At the r²SCAN+rVV10 level, initially bare rutile TiO2(110), after replacing 1.7 O per nm² by S (lateral cell area of 1.15 nm²) (remark: sensitive to the slab's thickness) shows a valence band maximum of the slab's upper half relative to vacuum of -7.47 eV and a LUMO energy of the top half of the slab with respect to the vacuum level of -5.42 eV.
According to r²SCAN+rVV10, initially bare α-Al2O3(1-102), after adsorbing 6.6 HBr per nm² (1.22 nm² cell) (remark: a rebuilt layer, which a real surface needn't reach) has a valence band maximum of the slab's upper half relative to vacuum of -7.27 eV and a LUMO energy of the top half of the slab with respect to the vacuum level of -2.47 eV.
According to HSE06//r²SCAN+rVV10, initially bare tetragonal SrTiO3(001), SrO-ended, after adsorbing 7.4 HCl per nm² (1.21 nm² cell) (remark: a rebuilt layer, which a real surface needn't reach) has a valence band maximum of the slab's upper half relative to vacuum of -7.32 eV and a LUMO energy of the top half of the slab with respect to the vacuum level of -3.74 eV.